When MgNi in contact with a-HfO2 is calculated with r2SCAN with HSE06 band edges (remark: a learned potential made the glass; doubtful), the hole injection barrier is 4.453 eV.

We ran r2SCAN+rVV10 with HSE06 band edges on ML WS2/Td-MoTe2 (remark: this method failed a lab check: a barrier's change between two contacts, against spectra) and found that its electron injection barrier is 0.961 eV and its hole injection barrier is 1.105 eV.

We ran r2SCAN with HSE06 band edges on Mg5Ga2 on a Si(001) substrate (remark: this method failed its lab check) and found that its electron injection barrier is 0.30 eV and its hole injection barrier is 0.82 eV.

We ran r²SCAN on substitutional Sb on the Si site at the MoSi2(110)/Si(111) interface (1.95·10¹⁴ at./cm²) (remark: the contact is strongly strained; an idealized interface; this method failed its lab check) and found that its substitutional impurity energy in the bulk of the silicon, referenced to the principal interfacial site is 0.88 eV, its energy at the substitutional site in the sixth Si atomic layer relative to the main interface site is 0.83 eV, its energy at the substitutional site in the third Si atomic layer relative to the main interface site is 0.72 eV, its ΔE vs. main interface site (Si site, atomic layer 1 of Si) is 0.41 eV, its site energy w.r.t. the main interface site (substituting for Si, 1st MoSi2 atomic layer) is 0.00 eV and its relative energy (Si site in bulk-like MoSi2 vs. main interface site) is 2.47 eV.

We ran r²SCAN on H in an interfacial interstitial site of the Si0.5Ge0.5/Si(111) heterostructure (1.95·10¹⁴ at./cm²) (remark: the alloy is an ordered stand-in) and found that its interstitial site energy in the bulk-like region of Si, referenced to the main interfacial site is -0.01 eV, its energy of the interstitial configuration at the interface, measured from the primary interface site is 0.00 eV and its energy of an interstitial in Si0.5Ge0.5 away from the interface, relative to the main interface site is 0.02 eV.

We ran r2SCAN+rVV10 with HSE06 band edges on MgMoO4(110)/BaO2(110) and found that its valence-band edge of MgMoO4 above that of BaO2 is -2.19 eV and its conduction-band edge of MgMoO4 above that of BaO2 is -0.93 eV.

When the TiRu(100)/BaZrN2(001) interface is calculated with r2SCAN+rVV10 (remark: this method failed a lab check: work of separation), the interfacial work of separation is 1.81 J/m².

When Pt(111) in contact with BaWO4(001) is calculated with r2SCAN+rVV10, the film–substrate separation is 2.26 Å.

When Fm-3m TiN(100) on Fm-3m Ir(100) is calculated with r2SCAN+rVV10, the interfacial work of separation is 3.23 J/m², the shortest interatomic distance across the interface is 2.15 Å and the contact potential difference Φ(TiN) − Φ(Ir) is -2.91 eV.

When Pd3B on a diamond(110) substrate is calculated with r2SCAN with HSE06 band edges (remark: this method failed its lab check), the electron injection barrier is 4.18 eV and the hole injection barrier is 1.12 eV.

We ran r2SCAN+rVV10 on the hexagonal La(0001)/Ti2AlC(0001) interface and found that its interfacial work of separation is 2.74 J/m², its shortest interatomic distance across the interface is 3.02 Å and its contact potential difference Φ(La) − Φ(Ti2AlC) is -1.43 eV.

We ran r2SCAN+rVV10 on Al3Sc(111) on Al2O3(0001) (corundum structure) (remark: this method failed a lab check: a work of adhesion's change between two substrates) and found that its interfacial work of separation is 1.14 J/m², its work of adhesion (limited to the metal's work of cohesion) is 1.14 J/m² and its angle of contact is 104 deg.